rev-vdW-DF2//r²SCAN+rVV10 run on fluorinated In2O3(111) surface of the bixbyite phase at a F coverage of 3.4 nm⁻², reaction In(dmae)* + F* + Hdmae(g) → In(dmae)2* + HF(g) (dmae = 2-dimethylaminoethoxide) at a top In atom (originally bonded to 3 O and 3 F), 1.78 nm² cell (remark: not checked against measurements; a state may be metastable; crowded by its periodic images) finished: reaction energy of the ligand's uptake = -0.04 eV